GGA-PBE run on trigonal CoNiCu2 (P3m1), (0001) in-plane biaxial strain of -3% finished: net spin moment = 0.53 Bohr magnetons per atom